DFT results

formula; space group; theory; N(EF) including spin-orbit coupling [per eV per atom]; cohesive energy including spin-orbit coupling [eV atom⁻¹]
IrFeTi6; I4/mmm; r2SCAN; 1.13; 5.16